Calculated properties

Formula, Symmetry, Functional, Energy of mixing from NbFeSb and VFeSb in the F-43m structure [meV/atom]
tetragonal NbVFe2Sb2, "P-4m2, tetragonal", RPA@r²SCAN, 3.604